[r²SCAN+rVV10 shifted to the HSE06 gap] C23H28N2O5 [C2]: refractive index at 589 nm for light polarized at 59° to a = 1.63, index of refraction along b at a wavelength of 589 nm = 1.68, RI at 589 nm (23° from the c axis) = 1.76
[r²SCAN+rVV10 shifted to the HSE06 gap] F6InSbZn [P3]: refractive index perpendicular to the c axis at 589 nm = 1.87, refractive index along the c axis at 589 nm = 1.79